Calculated properties

Task: estimate the r²SCAN result for the Ge$_{\mathrm{Bi}}$ defect in skippenite (Bi$_{2}$Se$_{2}$Te) (site fraction 1/14) (remark: doubtful).
Answer: cell spin magnetic moment 0.251 μB and maximum local spin moment 0.036 μB

Q: What does PBE0 give for the Ga$_{\mathrm{Cd}}$ defect in MgCdTe$_{2}$ (R3m, #160) (site fraction 1/7) (remark: doubtful)?
A: The cell spin magnetic moment is 1 μB and the maximum local spin moment is 0.153 μB.

Q: What does GGA-PBE give for the Vac$_{\mathrm{N}}^{0}$ defect in Ge$_{3}$N$_{4}$ (I$\bar{4}$3d, #220) (cell size N$_{atoms}$ = 28) (remark: doubtful)?
A: The cell spin magnetic moment is 0.926 μB.

Q: What does RPBE give for the Vac$_{\mathrm{Hg}}^{0}$ defect in CdHgZnSe$_{3}$ (Imm2, #44) (cell size N$_{atoms}$ = 30) (remark: doubtful: the moment doesn't fit the electron count, so bands are partly filled on this k-mesh)?
A: The cell spin magnetic moment is 0.872 μB and the maximum local spin moment is 0.064 μB.

Task: estimate the GGA-PBEsol result for the Vac$_{\mathrm{Ti}}^{0}$ defect in BaTiO$_{3}$ (Pm, #6) (cell size N$_{atoms}$ = 30).
Answer: cell spin magnetic moment 4 μB and maximum local spin moment 0.370 μB

Task: estimate the GGA-PBE result for the C$_{\mathrm{i}}^{0}$ defect in SnSi$_{4}$C$_{5}$ (P3m1, #156) (cell size N$_{atoms}$ = 30).
Answer: cell spin magnetic moment 2 μB and maximum local spin moment 0.795 μB

Q: What does GGA-PBEsol give for the C$_{\mathrm{N}}$ defect in w-AlN (x_C = 5.56%)?
A: The cell spin magnetic moment is 0.998 μB and the maximum local spin moment is 0.276 μB.

Task: estimate the GGA-PBE result for Cu substituting for Pt in K2PtS2 (C2/m) (1 in 7).
Answer: cell spin magnetic moment 1 μB and maximum local spin moment 0.297 μB